Simulation summary

Task: estimate the DFT (r2SCAN) result for La2Pt3InSi4 in P-4m2, No. 115.
Answer: La 5d projected DOS at the Fermi level (states/eV per La atom) 0.43, La 4f projected DOS at the Fermi level (states/eV per La atom) 0.089, Pt 5d projected DOS at the Fermi level (states/eV per Pt atom) 0.17, In 5s projected DOS at the Fermi level (states/eV per In atom) 0.043, In 5p projected DOS at the Fermi level (states/eV per In atom) 0.12 and Si 3p projected DOS at the Fermi level (states/eV per Si atom) 0.22

Q: What does DFT (r2SCAN) give for Ca2RhPdN in P4/mmm?
A: The Ca 3d projected DOS at the Fermi level (states/eV per Ca atom) is 0.22, the Rh 4d projected DOS at the Fermi level (states/eV per Rh atom) is 0.68, the Pd 4d projected DOS at the Fermi level (states/eV per Pd atom) is 0.20 and the N 2p projected DOS at the Fermi level (states/eV per N atom) is 0.29.

Q: What does DFT (r2SCAN) give for Pd7SnBi2As2 in I4/mmm, No. 139?
A: The Pd 4d projected DOS at the Fermi level (states/eV per Pd atom) is 0.18, the Sn 5s projected DOS at the Fermi level (states/eV per Sn atom) is 0.027, the Sn 5p projected DOS at the Fermi level (states/eV per Sn atom) is 0.24, the Bi 6s projected DOS at the Fermi level (states/eV per Bi atom) is 0.031, the Bi 6p projected DOS at the Fermi level (states/eV per Bi atom) is 0.43 and the As 4s projected DOS at the Fermi level (states/eV per As atom) is 0.014.

Q: What does DFT (r2SCAN) give for Mg3RhIr2In3 in P-62m, No. 189?
A: The Rh 4d projected DOS at the Fermi level (states/eV per Rh atom) is 0.42, the Ir 5d projected DOS at the Fermi level (states/eV per Ir atom) is 0.43, the In 5s projected DOS at the Fermi level (states/eV per In atom) is 0.078 and the In 5p projected DOS at the Fermi level (states/eV per In atom) is 0.41.

Q: What does DFT (r2SCAN) give for Ba3Rh4Sn16 in I4/mmm, No. 139?
A: The Ba 5d projected DOS at the Fermi level (states/eV per Ba atom) is 0.29, the Rh 4d projected DOS at the Fermi level (states/eV per Rh atom) is 0.40, the Sn 5s projected DOS at the Fermi level (states/eV per Sn atom) is 0.067 and the Sn 5p projected DOS at the Fermi level (states/eV per Sn atom) is 0.38.

Task: estimate the DFT (r2SCAN) result for Sr6Ga2N in P2_1/c, No. 14.
Answer: Sr 4d projected DOS at the Fermi level (states/eV per Sr atom) 0.12, Ga 4s projected DOS at the Fermi level (states/eV per Ga atom) 0.002, Ga 4p projected DOS at the Fermi level (states/eV per Ga atom) 0.35 and N 2p projected DOS at the Fermi level (states/eV per N atom) 0.016

Task: estimate the r2SCAN+rVV10 result for Y3Bi2Se in Immm.
Answer: Y 4d projected DOS at the Fermi level (states/eV per Y atom) 0.53, Bi 6s projected DOS at the Fermi level (states/eV per Bi atom) 0.004, Bi 6p projected DOS at the Fermi level (states/eV per Bi atom) 0.099 and Se 4p projected DOS at the Fermi level (states/eV per Se atom) 0.045

Q: What does DFT (r2SCAN) give for Hf6ZnAl in P4/mmm, No. 123?
A: The Hf 5d projected DOS at the Fermi level (states/eV per Hf atom) is 0.98, the Zn 3d projected DOS at the Fermi level (states/eV per Zn atom) is 0.016 and the Al 3p projected DOS at the Fermi level (states/eV per Al atom) is 0.17.

Q: What does DFT (r2SCAN) give for RaGdB12 in P4/mmm?
A: The Ra 6d projected DOS at the Fermi level (states/eV per Ra atom) is 0.099, the Gd 5d projected DOS at the Fermi level (states/eV per Gd atom) is 0.37, the Gd 4f projected DOS at the Fermi level (states/eV per Gd atom) is 0.19 and the B 2p projected DOS at the Fermi level (states/eV per B atom) is 0.042.

Task: estimate the DFT (r2SCAN) result for MgPd5Ga in P4/mmm, No. 123.
Answer: Pd 4d projected DOS at the Fermi level (states/eV per Pd atom) 0.35, Ga 4s projected DOS at the Fermi level (states/eV per Ga atom) 0.073 and Ga 4p projected DOS at the Fermi level (states/eV per Ga atom) 0.46

Q: What does DFT (r2SCAN) give for Ba4PtAu2 in C2/m, No. 12?
A: The Ba 5d projected DOS at the Fermi level (states/eV per Ba atom) is 0.50, the Pt 5d projected DOS at the Fermi level (states/eV per Pt atom) is 0.050 and the Au 5d projected DOS at the Fermi level (states/eV per Au atom) is 0.020.

Task: estimate the DFT (r2SCAN) result for YMg3Ga2 in Immm, No. 71.
Answer: Y 4d projected DOS at the Fermi level (states/eV per Y atom) 0.85, Ga 4s projected DOS at the Fermi level (states/eV per Ga atom) 0.058 and Ga 4p projected DOS at the Fermi level (states/eV per Ga atom) 0.27